Within DFT-r2SCAN, VNi₅ in P4/mmm is found to have a formation energy of -0.05 eV per atom.

Li2Cu2SeTe in P-6m2 was studied in DFT-r2SCAN, where its volume equals 18.6 Å³ per atom.